Simulation summary

Calculations on LaYTe3 (Cmcm, orthorhombic) with HSE yield a Nv*K* for holes (HSE06) of 1.0, a mh* in the lightest direction (HSE06) of 0.22 m_e, a largest eigenvalue of the HSE06 hole effective mass tensor of 0.60 m_e, a smallest HSE06 direct gap between the top two valence bands near the band edge of 0.20 eV, an assured hole complexity factor calculated with the HSE06 hybrid functional of 1.0 and an assured hole density-of-states effective mass (HSE06) of 0.38 m_e. With HSE, we obtain for AgCdInSe3 (Cm, monoclinic) a Nv*K* for holes (HSE06) of 3.4, a mh* in the lightest direction (HSE06) of 0.21 m_e, a largest eigenvalue of the HSE06 hole effective mass tensor of 43.49 m_e, a smallest HSE06 direct gap between the top two valence bands near the band edge of 0.26 eV, an assured hole complexity factor calculated with the HSE06 hybrid functional of 2.9 and an assured hole density-of-states effective mass (HSE06) of 0.95 m_e. With HSE, we obtain for Ag2InBSe4 (I-4) a Nv*K* for holes (HSE06) of 3.3, a mh* in the lightest direction (HSE06) of 0.71 m_e, a largest eigenvalue of the HSE06 hole effective mass tensor of 1.25 m_e, a smallest HSE06 direct gap between the top two valence bands near the band edge of 0.10 eV, an assured hole complexity factor calculated with the HSE06 hybrid functional of 2.0 and an assured hole density-of-states effective mass (HSE06) of 1.40 m_e. With HSE, we obtain for CuAu-I ordered InGaAs2 (P-4m2) a Nv*K* for holes (HSE06) of 0.8, a mh* in the lightest direction (HSE06) of 0.27 m_e, a largest eigenvalue of the HSE06 hole effective mass tensor of 0.50 m_e, a smallest HSE06 direct gap between the top two valence bands near the band edge of 0.10 eV, an assured hole complexity factor calculated with the HSE06 hybrid functional of 0.8 and an assured hole density-of-states effective mass (HSE06) of 0.27 m_e. With HSE, we obtain for CdP4 (P21/c) a Nv*K* for holes (HSE06) of 1.2, a mh* in the lightest direction (HSE06) of 0.15 m_e, a largest eigenvalue of the HSE06 hole effective mass tensor of 0.74 m_e, a smallest HSE06 direct gap between the top two valence bands near the band edge of 0.60 eV, an assured hole complexity factor calculated with the HSE06 hybrid functional of 1.2 and an assured hole density-of-states effective mass (HSE06) of 0.30 m_e. With HSE, we obtain for Ag2Ga2Se3S (C2, monoclinic) a Nv*K* for holes (HSE06) of 1.1, a mh* in the lightest direction (HSE06) of 0.40 m_e, a largest eigenvalue of the HSE06 hole effective mass tensor of 1.00 m_e, a smallest HSE06 direct gap between the top two valence bands near the band edge of 0.15 eV, an assured hole complexity factor calculated with the HSE06 hybrid functional of 1.1 and an assured hole density-of-states effective mass (HSE06) of 0.68 m_e. With HSE, we obtain for ThB4O8 (C2/c, monoclinic) a Nv*K* for holes (HSE06) of 2.1, a mh* in the lightest direction (HSE06) of 1.59 m_e, a largest eigenvalue of the HSE06 hole effective mass tensor of 12.27 m_e, a smallest HSE06 direct gap between the top two valence bands near the band edge of 0.03 eV, an assured hole complexity factor calculated with the HSE06 hybrid functional of 2.1 and an assured hole density-of-states effective mass (HSE06) of 4.23 m_e. With HSE, we obtain for CdZn4Se5 (I-4m2, tetragonal) a Nv*K* for holes (HSE06) of 0.9, a mh* in the lightest direction (HSE06) of 0.66 m_e, a largest eigenvalue of the HSE06 hole effective mass tensor of 0.82 m_e, a smallest HSE06 direct gap between the top two valence bands near the band edge of 0.05 eV, an assured hole complexity factor calculated with the HSE06 hybrid functional of 0.9 and an assured hole density-of-states effective mass (HSE06) of 0.65 m_e. With HSE, we obtain for Cu2CdSnSe2S2 (C2, monoclinic) a Nv*K* for holes (HSE06) of 1.3, a mh* in the lightest direction (HSE06) of 0.75 m_e, a largest eigenvalue of the HSE06 hole effective mass tensor of 1.04 m_e, a smallest HSE06 direct gap between the top two valence bands near the band edge of 0.02 eV, an assured hole complexity factor calculated with the HSE06 hybrid functional of 1.3 and an assured hole density-of-states effective mass (HSE06) of 1.03 m_e. Calculations on Zn2Sn2AsP3 (C2, monoclinic) with HSE yield a Nv*K* for holes (HSE06) of 1.3, a mh* in the lightest direction (HSE06) of 0.27 m_e, a largest eigenvalue of the HSE06 hole effective mass tensor of 0.85 m_e, a smallest HSE06 direct gap between the top two valence bands near the band edge of 0.03 eV, an assured hole complexity factor calculated with the HSE06 hybrid functional of 1.3 and an assured hole density-of-states effective mass (HSE06) of 0.49 m_e. Calculations on AgCuHgSiSe4 (I-4) with HSE yield a Nv*K* for holes (HSE06) of 0.9, a mh* in the lightest direction (HSE06) of 0.84 m_e, a largest eigenvalue of the HSE06 hole effective mass tensor of 0.89 m_e, a smallest HSE06 direct gap between the top two valence bands near the band edge of 0.03 eV, an assured hole complexity factor calculated with the HSE06 hybrid functional of 0.9 and an assured hole density-of-states effective mass (HSE06) of 0.83 m_e. With HSE, we obtain for wurtzite cadmium(II) telluride (P6_3mc, hexagonal) a Nv*K* for holes (HSE06) of 0.9, a mh* in the lightest direction (HSE06) of 0.53 m_e, a largest eigenvalue of the HSE06 hole effective mass tensor of 0.84 m_e, a smallest HSE06 direct gap between the top two valence bands near the band edge of 0.04 eV, an assured hole complexity factor calculated with the HSE06 hybrid functional of 0.9 and an assured hole density-of-states effective mass (HSE06) of 0.57 m_e. With HSE, we obtain for tin hexaselenohypodiphosphate (Sn2P2Se6) (P2_1/c, monoclinic) a Nv*K* for holes (HSE06) of 3.1, a mh* in the lightest direction (HSE06) of 0.47 m_e, a largest eigenvalue of the HSE06 hole effective mass tensor of 2.68 m_e, a smallest HSE06 direct gap between the top two valence bands near the band edge of 0.06 eV, an assured hole complexity factor calculated with the HSE06 hybrid functional of 3.1 and an assured hole density-of-states effective mass (HSE06) of 1.57 m_e. Calculations on BeP2 (C2/c) with HSE yield a Nv*K* for holes (HSE06) of 2.0, a mh* in the lightest direction (HSE06) of 0.40 m_e, a largest eigenvalue of the HSE06 hole effective mass tensor of 0.45 m_e, a smallest HSE06 direct gap between the top two valence bands near the band edge of 0.03 eV, an assured hole complexity factor calculated with the HSE06 hybrid functional of 2.0 and an assured hole density-of-states effective mass (HSE06) of 0.66 m_e. Calculations on Ag2ZnSnTeSe3 (Cm) with HSE yield a Nv*K* for holes (HSE06) of 1.4, a mh* in the lightest direction (HSE06) of 0.17 m_e, a largest eigenvalue of the HSE06 hole effective mass tensor of 2.71 m_e, a smallest HSE06 direct gap between the top two valence bands near the band edge of 0.19 eV, an assured hole complexity factor calculated with the HSE06 hybrid functional of 1.4 and an assured hole density-of-states effective mass (HSE06) of 0.49 m_e. With HSE, we obtain for wurtzite-kesterite Ag2ZnSiS4 a Nv*K* for holes (HSE06) of 0.9, a mh* in the lightest direction (HSE06) of 0.87 m_e, a largest eigenvalue of the HSE06 hole effective mass tensor of 1.55 m_e, a smallest HSE06 direct gap between the top two valence bands near the band edge of 0.04 eV, an assured hole complexity factor calculated with the HSE06 hybrid functional of 0.9 and an assured hole density-of-states effective mass (HSE06) of 0.99 m_e. With HSE, we obtain for CuIn2AsTe2 (I-4m2, tetragonal) a Nv*K* for holes (HSE06) of 0.8, a mh* in the lightest direction (HSE06) of 0.42 m_e, a largest eigenvalue of the HSE06 hole effective mass tensor of 0.46 m_e, a smallest HSE06 direct gap between the top two valence bands near the band edge of 0.06 eV, an assured hole complexity factor calculated with the HSE06 hybrid functional of 0.8 and an assured hole density-of-states effective mass (HSE06) of 0.36 m_e. With HSE, we obtain for Ga2SiTe (I-42d, tetragonal) a Nv*K* for holes (HSE06) of 0.8, a mh* in the lightest direction (HSE06) of 0.33 m_e, a largest eigenvalue of the HSE06 hole effective mass tensor of 0.43 m_e, a smallest HSE06 direct gap between the top two valence bands near the band edge of 0.07 eV, an assured hole complexity factor calculated with the HSE06 hybrid functional of 0.8 and an assured hole density-of-states effective mass (HSE06) of 0.31 m_e. Calculations on Be2SnGeP4 (I-4) with HSE yield a Nv*K* for holes (HSE06) of 1.3, a mh* in the lightest direction (HSE06) of 0.38 m_e, a largest eigenvalue of the HSE06 hole effective mass tensor of 0.42 m_e, a smallest HSE06 direct gap between the top two valence bands near the band edge of 0.06 eV, an assured hole complexity factor calculated with the HSE06 hybrid functional of 1.3 and an assured hole density-of-states effective mass (HSE06) of 0.46 m_e. Calculations on ZnInAsTe (R3m, rhombohedral) with HSE yield a Nv*K* for holes (HSE06) of 1.5, a mh* in the lightest direction (HSE06) of 0.46 m_e, a largest eigenvalue of the HSE06 hole effective mass tensor of 0.48 m_e, a smallest HSE06 direct gap between the top two valence bands near the band edge of 0.02 eV, an assured hole complexity factor calculated with the HSE06 hybrid functional of 1.5 and an assured hole density-of-states effective mass (HSE06) of 0.63 m_e. Calculations on Ag2ZnSnTeS3 (Cm, monoclinic) with HSE yield a Nv*K* for holes (HSE06) of 4.6, a mh* in the lightest direction (HSE06) of 0.29 m_e, a largest eigenvalue of the HSE06 hole effective mass tensor of 22.99 m_e, a smallest HSE06 direct gap between the top two valence bands near the band edge of 0.38 eV, an assured hole complexity factor calculated with the HSE06 hybrid functional of 3.4 and an assured hole density-of-states effective mass (HSE06) of 1.53 m_e. Calculations on 2H-gallium monophosphide with HSE yield a Nv*K* for holes (HSE06) of 0.9, a mh* in the lightest direction (HSE06) of 0.56 m_e, a largest eigenvalue of the HSE06 hole effective mass tensor of 0.90 m_e, a smallest HSE06 direct gap between the top two valence bands near the band edge of 0.05 eV, an assured hole complexity factor calculated with the HSE06 hybrid functional of 0.9 and an assured hole density-of-states effective mass (HSE06) of 0.58 m_e. With HSE, we obtain for Ag2HgGeTe4 (I-4, tetragonal) a Nv*K* for holes (HSE06) of 1.2, a mh* in the lightest direction (HSE06) of 0.43 m_e, a largest eigenvalue of the HSE06 hole effective mass tensor of 0.50 m_e, a smallest HSE06 direct gap between the top two valence bands near the band edge of 0.02 eV, an assured hole complexity factor calculated with the HSE06 hybrid functional of 1.2 and an assured hole density-of-states effective mass (HSE06) of 0.53 m_e. Calculations on Cu4In3AlSe8 (P1) with HSE yield a Nv*K* for holes (HSE06) of 1.4, a mh* in the lightest direction (HSE06) of 0.70 m_e, a largest eigenvalue of the HSE06 hole effective mass tensor of 0.84 m_e, a smallest HSE06 direct gap between the top two valence bands near the band edge of 0.01 eV, an assured hole complexity factor calculated with the HSE06 hybrid functional of 1.4 and an assured hole density-of-states effective mass (HSE06) of 0.98 m_e.